First-principles data

KIO4 (I41/a, no. 88)
functional: r2SCAN
energy separation ΔE to the next valence band: 0.00 eV

Li2InAsS4 (Imma, no. 74)
functional: r2SCAN
energy separation ΔE to the next valence band: 0.09 eV

BaCa2MoO6 (R-3)
functional: r2SCAN
energy separation ΔE to the next valence band: 0.03 eV

Na3TlIn2Br6 (C2/m, no. 12)
functional: r2SCAN+rVV10
energy separation ΔE to the next valence band: 0.15 eV